Calculated properties

formula & space group & case & theory & result \\
\hline
ε-InAu$_3$ & - & -0.75% biaxial strain in the (001) plane & MACE-MPA-0 (machine-learned potential) & strain-induced change in total energy 0.469 meV per atom; half-trace of the in-plane stress tensor (compression negative) -0.530 GPa \\
calcium aluminum bismuth oxide (Ca$_2$AlBiO$_6$) & I4/m, no. 87 & on the lattice of Sr2AlBiO6 & HSE06 & mean nearest-neighbour (NN) spacing 2.070 angstrom; mean distance between the calcium site and the 8 closest atoms 2.635 angstrom \\
potassium copper bismuth chloride (KCu$_2$BiCl$_6$) & R$\bar{3}$, no. 148 & - & PBEsol & m$_e$* 0.70 m_e \\
ZnCu$_2$I$_2$Cl$_2$ & Cmm2, no. 35 & - & MS-B86bl & average volume per atom 27.7 Å3/atom \\
ordered K$_2$Se$_{0.5}$Te$_{0.5}$ & R$\bar{3}$m, no. 166 & - & r2SCAN+D3(BJ) & average volume per atom 40.1 Å3/atom \\
TaNb3W2Mo2 & I4mm & - & r2SCAN & DOS within ~0.4 eV of E$_F$ 0.698 states/eV per atom; highest zone-center phonon frequency of the computed cell 261.0 1/cm; alloy formation enthalpy from the P4/mmm parent compounds Ta$_2$WMo and Nb$_2$WMo -0.647 meV per atom \\
Mg2Rh3In & Cmmm & - & HSE12s & lowest optical phonon frequency at Γ (imaginary shown as negative) 93.53 1/cm \\
Mo6IrCu & P4/mmm & - & PBEsol & DOS within ~0.2 eV of E$_F$ 0.771 states/eV per atom; shear modulus (VRH average) 96.19 GPa; Hill Young's modulus E$_H$ 258.3 GPa; c$_{11}$ 335.4 GPa; c$_{12}$ 243.3 GPa; c$_{13}$ 242.6 GPa \\